Calculated properties

Task: estimate the r²SCAN, contact part result for monoclinic Al1 Fe4 Ge1 [C2/m, monoclinic] (element: Fe).
Answer: Fermi contact hyperfine field at Fe 24.1 T

Q: What does r²SCAN, contact part give for monoclinic Fe3 Ni1 P4 [Pm, monoclinic] (element: Fe)?
A: The Fermi contact hyperfine field at Fe is 1.2 T.

Task: estimate the r²SCAN, contact part result for tetragonal Fe7 O12 Zn2 [I4_1/amd, tetragonal] (element: Fe).
Answer: Fermi contact hyperfine field at Fe 30.0 T